Calculated properties

Al3Ni4 (space group I4/mmm) was studied in DFT (LDA), where its density of states within about 0.2 eV of the Fermi level equals 0.604 states/eV per atom. Zr4CrMn3 (space group P4/mmm) was studied in DFT (r2SCAN), where its density of states within about 0.2 eV of the Fermi level equals 1.137 states/eV per atom, its spin polarisation near the Fermi level equals -47.76 % and its largest spin moment on one atom equals 3.181 μB. Within DFT (r2SCAN), B20 chromium monogermanide (+0.75% uniaxial strain along [111]) is found to have a density of states within about 0.2 eV of the Fermi level of 0.523 states/eV per atom, a spin polarisation near the Fermi level of -45.32 % and a largest spin moment on one atom of 2.123 μB. Within DFT (LDA), ZrRhAl5 (space group P4/mmm) is found to have a density of states within about 0.2 eV of the Fermi level of 0.321 states/eV per atom. LiBa2RuO6 (space group I4/mmm) (on the lattice of LiSr2RuO6) was studied in N12, where its density of states within about 0.2 eV of the Fermi level equals 0.518 states/eV per atom. As4Te3 (space group R-3m) was studied in r2SCAN+D4, where its density of states within about 0.2 eV of the Fermi level equals 0.082 states/eV per atom. Within DFT-PBEsol, Ti₄CdC₂As (space group P-6m2, no. 187) (on the lattice of Hf4CdC2As) is found to have a density of states within about 0.2 eV of the Fermi level of 0.826 states/eV per atom. MnFe₂Al (space group F-43m, no. 216) was studied in hybrid DFT (HSE06) (remark: not the ground state), where its density of states within about 0.2 eV of the Fermi level equals 0.333 states/eV per atom, its spin polarisation near the Fermi level equals -23.91 % and its largest spin moment on one atom equals 3.696 μB. MnFe₂Ni (space group P4/mmm, no. 123) (+1.6% biaxial strain in the (001) plane, other dimensions held) was studied in DFT (r2SCAN), where its density of states within about 0.2 eV of the Fermi level equals 0.696 states/eV per atom, its mean Fermi velocity equals 3.292 10⁵ m/s, its spin polarisation near the Fermi level equals -57.65 % and its largest spin moment on one atom equals 3.556 μB. Within revTPSS, La₂Ru₄GeSb₃ (space group P-4m2, no. 115) (remark: doubtful) is found to have a density of states within about 0.2 eV of the Fermi level of 0.749 states/eV per atom. Co2In3Ni2 (space group R3m) was studied in DFT (r2SCAN), where its density of states within about 0.2 eV of the Fermi level equals 0.707 states/eV per atom, its spin polarisation near the Fermi level equals -47.05 % and its largest spin moment on one atom equals 1.948 μB. Rb2NbBr2I4 (space group I4/mmm) was studied in DFT (r2SCAN), where its density of states within about 0.2 eV of the Fermi level equals 0.924 states/eV per atom. Mg₄CuGa (space group I422, no. 97) (+1.6% biaxial strain in the (110) plane) was studied in DFT-PBEsol, where its density of states within about 0.2 eV of the Fermi level equals 0.362 states/eV per atom and its mean in-plane stress, positive in tension equals 1.625 GPa. Within hybrid DFT (HSE06), Ga₃AlBSb₅ (space group R3m, no. 160) (+3% biaxial strain in the (0001) plane, other dimensions held) is found to have a density of states within about 0.2 eV of the Fermi level of 0.037 states/eV per atom, an energy relative to the unstrained cell of 20.02 meV/atom and a mean in-plane stress, positive in tension of 3.729 GPa. Within vdW-DF3-opt1, NbPt₃ (space group I4/mmm, no. 139) (+1.2% biaxial strain in the (001) plane) (remark: doubtful: the average over energy may be far from the value at the Fermi level itself, and can even change the other way) is found to have a density of states within about 0.2 eV of the Fermi level of 0.513 states/eV per atom. Ti₈W (space group I4/mmm, no. 139) was studied in DFT-PBEsol, where its density of states within about 0.2 eV of the Fermi level equals 1.949 states/eV per atom. Within DFT-PBEsol, WMo₂ (space group P-1, no. 2) (at 5 GPa) is found to have a density of states within about 0.2 eV of the Fermi level of 0.568 states/eV per atom. Within hybrid DFT (HSE06), BaAg₂As₂ (space group I4/mmm, no. 139) is found to have a density of states within about 0.2 eV of the Fermi level of 0.237 states/eV per atom. Within mBEEF, CdRuGa (space group Cmcm, no. 63) (on the lattice of MgRuGa) is found to have a density of states within about 0.2 eV of the Fermi level of 0.362 states/eV per atom. Within DFT (r2SCAN), RuWO₅ (space group Amm2, no. 38) (+1.5% biaxial strain in the (100) plane) is found to have a density of states within about 0.2 eV of the Fermi level of 0.227 states/eV per atom and a mean in-plane stress, positive in tension of 7.102 GPa. TaW₃C₂N₂ (space group Cm, no. 8) was studied in DFT (r2SCAN), where its density of states within about 0.2 eV of the Fermi level equals 0.211 states/eV per atom. PtTaS₂Se₂ (space group C2/m, no. 12) was studied in rev-vdW-DF2, where its density of states within about 0.2 eV of the Fermi level equals 0.604 states/eV per atom. Within WC, CuZrP2 (space group P4/nmm) is found to have a density of states within about 0.2 eV of the Fermi level of 0.332 states/eV per atom. TaVS₂Se₂ (space group R3m, no. 160) (on the lattice of TaMoS2Se2) was studied in rev-vdW-DF2, where its density of states within about 0.2 eV of the Fermi level equals 0.680 states/eV per atom, its spin polarisation near the Fermi level equals -24.48 % and its largest spin moment on one atom equals 0.747 μB.